Simulation summary

polar Pca2₁ Hf0.5Zr0.5O2 containing La on 12.5% of cation sites together with compensating O-site vacancies on 3.12% of O sites, (111) film, equibiaxial strain +2%, one SQS realization, cell contents Hf14Zr14La4O62 | r²SCAN+rVV10 (remark: the polar phase is strongly distorted) | mean polar displacement of the anions from their fluorite sites 0.212 Å | mean in-plane stress (positive if tensile) 5.6 GPa
polar o-ZrO2 co-doped on the cation sublattice with La (6.25%) and Mo (3.12%), zero stress, one Zr29La2MoO64 special quasirandom structure (SQS) | r²SCAN+rVV10 | mean polar displacement of the anions from their fluorite sites 0.273 Å
polar orthorhombic (Pca21) HfO2 with La on 6.25% of the cation sites and compensating vacancies on 1.56% of the O sites, (001) film at -2% biaxial strain, one quasi-random Hf30La2O63 cell | r²SCAN+rVV10 | mean polar displacement of the anions from their fluorite sites 0.293 Å
non-centrosymmetric orthorhombic Pca21 Hf0.5Zr0.5O2 co-substituted with N on 1.56% of the anion positions and F on 1.56% of the anion positions, zero stress, one Hf16Zr16O62NF special quasirandom structure (SQS) | r²SCAN+rVV10 | mean polar displacement of the anions from their fluorite sites 0.284 Å